Computed values

We ran GGA-PBEsol on orthorhombic NiCo2TiSi2 in Pmc2_1 (uniaxial [100] strain of +3%) and found that its electronic density of states near the Fermi level (within about 0.4 eV) is 0.713 states/eV per atom, its energy difference ΔE with respect to the unstrained lattice is 4.841 meV atom⁻¹ and its uniaxial stress (tension positive) is 4.757 GPa.

When orthorhombic ordered W0.5Mo0.5 in Cmmm (uniaxial [001] strain of +0.8%) is calculated with EAM (force field), the lowest Γ-point phonon frequency excluding acoustic modes (imaginary reported as negative) is 146.4 1/cm.